Calculated properties

HSE06@PBE run on trigonal AlInN2 (space group P3m1, no. 156), -0.5% isotropic strain within the (0001) plane finished: calculated smallest valence-to-conduction band gap at the same k-point = 2.040 eV [experiment: Al0.5In0.5N (alloy, wurtzite, P63mc): optical gap = 2.56 eV (film, sputtered on sapphire, degenerate n-type 10^20-10^21 cm-3, Burstein-Moss shifted)]
GW (G0W0 from PBEsol) run on GeC (space group P3m1) finished: calculated smallest valence-to-conduction band gap at the same k-point = 4.156 eV
r²SCAN0 run on rutile germanium oxide finished: calculated smallest valence-to-conduction band gap at the same k-point = 4.741 eV [experiment: band gap = 4.68 eV (rutile)]
HSE06 run on monoclinic PtHfS4 (space group P2/m, no. 10), +2.4% biaxial strain parallel to (100), zero out-of-plane strain finished: calculated smallest valence-to-conduction band gap at the same k-point = 1.921 eV
PBEsol run on Zn5S3Se2 (space group R3m), -2% uniaxial strain along [1-100] finished: calculated smallest valence-to-conduction band gap at the same k-point = 1.080 eV
rev-vdW-DF2 run on orthorhombic GaSc3N4 (space group Pmmm, no. 47), lattice parameters set to Sc3InN4 values finished: calculated smallest valence-to-conduction band gap at the same k-point = 0.570 eV
PBE0 run on zinc-blende cadmium(II) telluride, -2.4% uniaxial strain parallel to [110] finished: calculated smallest valence-to-conduction band gap at the same k-point = 1.885 eV [experiment: unstrained CdTe (F-43m): band gap = 1.5 eV (bulk)]
GW (G0W0 from PBE) run on trigonal AlGaBN3 (space group P3m1, no. 156) finished: calculated smallest valence-to-conduction band gap at the same k-point = 4.580 eV